| crystal | space group | method | rigidity modulus [GPa] | Young's modulus (Y) [GPa] |
|---|---|---|---|---|
| Ag₃Sn₂ | Pnma | r2SCAN+rVV10 | 21 | 58 |